Computed values

Calculations on a neutral vacancy on the Ga sublattice (site 5 of 5) in InGa5As5Sb in Pm, #6 (24-atom cell, from the pure elements) with vdW-DF3-opt1 (remark: doubtful: it includes the strain energy of another functional's geometry) yield a formation energy E_f of 1.91 eV.
With rVV10, we obtain for a neutral Ta-on-Nb antisite defect in TaNb2WS8 in Imm2, #44 (24-atom cell, from the pure elements) (remark: doubtful: the cells may differ in a second way, such as a distortion that only some of them made, so their differences needn't come from the stated change) a formation energy E_f of 0.01 eV.
With TM, we obtain for a neutral vacancy on the Al sublattice in YAlO3 in R-3c, #167 (40-atom cell, from the pure elements) (remark: doubtful: it includes the strain energy of another functional's geometry) a formation energy E_f of 12.46 eV.
Calculations on a neutral Se-on-Ag antisite in YAgSeTe in Cmm2 (32-atom cell, from the pure elements) with HSE06 (remark: doubtful: it includes the strain energy of another functional's geometry) yield a formation energy E_f of 1.66 eV.
With r2SCAN, we obtain for a neutral Mo vacancy in WMo2CrN4 in P-6m2 (32-atom cell, from the pure elements) a formation energy E_f of 0.18 eV.
Calculations on a neutral vacancy on the Co sublattice in SrCo2Ga2 in I4/mmm, #139 (25-atom cell, from the pure elements) with r2SCAN yield a formation energy E_f of 0.16 eV.
With r2SCAN+D3(BJ), we obtain for a neutral vacancy on the B sublattice (site 3 of 3) in Ga2AlB3As6 in Cm, #8 (48-atom cell, from the pure elements) (remark: doubtful: it includes the strain energy of another functional's geometry) a formation energy E_f of 1.88 eV.
Calculations on a neutral vacancy on the Sb sublattice in Bi2SbSe3 in P-3m1, #164 (36-atom cell, from the pure elements) with PBEsol+D3(BJ) (remark: doubtful: it includes the strain energy of another functional's geometry) yield a formation energy E_f of 2.12 eV.
Calculations on a neutral interstitial O atom in IrAg2CuAl4 in P3m1, #156 (32-atom cell, from the pure elements) with TM (remark: doubtful: it includes the strain energy of another functional's geometry) yield a formation energy E_f of -2.22 eV.
Calculations on a neutral vacancy on the Al sublattice (site 2 of 3) in In2Al3N5 in R3m, #160 (40-atom cell, from the pure elements) with PET-OMat-S (machine-learned potential) yield a formation energy E_f of 8.47 eV.
With r2SCAN, we obtain for a neutral Ge interstitial in La3Pt4Ge2 in C2/m (27-atom cell, from the pure elements) (remark: doubtful: it includes the strain energy of another functional's geometry) a formation energy E_f of 0.39 eV.
Calculations on a neutral vacancy on the Al sublattice (site 2 of 4) in GaAl7As8 in Amm2, #38 (64-atom cell, from the pure elements) with HSE06 (remark: doubtful: it includes the strain energy of another functional's geometry) yield a formation energy E_f of 4.84 eV.
Calculations on a neutral Nb-on-Al antisite defect in Sr3NbAl2O9 in P-3m1, #164 (45-atom cell, from the pure elements) with r2SCAN+SOC yield a formation energy E_f of -3.77 eV.
Calculations on a neutral vacancy on the Al sublattice (site 1 of 2) in Sr3Al2Hf3O12 in R3, #146 (40-atom cell, from the pure elements) with MS-PBEl (remark: doubtful: it includes the strain energy of another functional's geometry) yield a formation energy E_f of 10.75 eV.
Calculations on a neutral Ta-on-Si antisite defect in Ta3Si2 in P4/mbm, #127 (30-atom cell, Si-rich) with LDA (remark: doubtful: it includes the strain energy of another functional's geometry) yield a formation energy E_f of 4.33 eV.
Calculations on a neutral Zn-on-Hf antisite defect in Hf2CuZn6 in P-3m1, #164 (27-atom cell, from the pure elements) with optB88-vdW (remark: doubtful: it includes the strain energy of another functional's geometry) yield a formation energy E_f of 1.51 eV.
With PET-OMat-S (machine-learned potential), we obtain for a neutral Y-on-Al antisite defect (11-fold site) in YRhAl5 in P4/mmm, #123 (56-atom cell, from the pure elements) a formation energy E_f of 1.16 eV.
With HSE06, we obtain for a neutral vacancy on the Pt sublattice (5-fold site) in La2Pt3InSi4 in P-4m2, #115 (30-atom cell, from the pure elements) (remark: doubtful: it includes the strain energy of another functional's geometry) a formation energy E_f of 3.06 eV.
Calculations on a neutral Au-on-Al antisite in YAu8Al4 in P-1 (26-atom cell, from the pure elements) with r2SCAN yield a formation energy E_f of 0.82 eV.
Calculations on a neutral S-on-Te antisite defect (site 3 of 5) in MgCd5STe5 in P3m1, #156 (36-atom cell, from the pure elements) with HSE06 (remark: doubtful: it includes the strain energy of another functional's geometry) yield a formation energy E_f of -0.26 eV.
Calculations on a neutral Se-on-Te antisite defect in Hg3SSeTe in Imm2, #44 (30-atom cell, from the pure elements) with HSE06 (remark: doubtful: it includes the strain energy of another functional's geometry) yield a formation energy E_f of -0.13 eV.
With r2SCAN, we obtain for a neutral vacancy on the Ru sublattice (site 3 of 7) in Ti3Ta2Nb2Ru7 in Pm, #6 (28-atom cell, from the pure elements) a formation energy E_f of 2.39 eV.
Calculations on a neutral La-on-Rh antisite in La2RhSi3 in P6/mmm (24-atom cell, from the pure elements) with GAM (remark: doubtful: it includes the strain energy of another functional's geometry) yield a formation energy E_f of 3.78 eV.
With OFR2, we obtain for a neutral Zr vacancy (site 1 of 3) in Zr3Ta3Al2C4 in P3m1 (36-atom cell, from the pure elements) (remark: doubtful: it includes the strain energy of another functional's geometry) a formation energy E_f of 4.97 eV.